At the rVV10 level, Nb₂Sn₃S₁₀ [C2/m] (shear strain of +1.5% between the [010] and [100] directions) shows an electron effective mass of 1.43 electron masses. According to r2SCAN meta-GGA, Pb₂BiNbO₆ [C2/m] has an electron effective mass of 0.46 electron masses. At the DFT (PBEsol) level, TiGe₂O₆ [P3̄1m] shows an electron effective mass of 1.16 electron masses. According to DFT (PBEsol), CsKCa2Sb2 [P4mm] has an electron effective mass of 0.60 electron masses.